{"formula": "In vacancy close to the interface between HfO2 and the In-terminated InAs(001) surface", "case": "3.5 Å into the InAs from interface 2, the lower cation-terminated (001) face of InAs against HfO2, at a site bonded to 4 As", "xc": "TASK", "remark": "one site in one model; a metastable level in HSE06; a nearby site is lower; a lower state of another sort isn't counted; the same calculation in HSE06 missed its lab check", "ε(-2/-3) − E_VBM, InAs [eV]": 0.26}
{"formula": "interstitial hydrogen near the interface of an Al2O3 layer on In-terminated InAs(001)", "case": "0.1 Å into the amorphous Al2O3 from interface 2, the lower cation-terminated (001) face of InAs against Al2O3, bonded to 1 O at charge +1, bonded to 1 O at charge -1", "xc": "TASK", "remark": "one site in one model; one charge is only metastable; includes a wider rearrangement of the stack; the H stays a proton, with its electrons on the stack's own atoms; an unsure charge correction; the same calculation in HSE06 missed its lab check", "ε(+1/-1) − E_VBM, InAs [eV]": 0.78}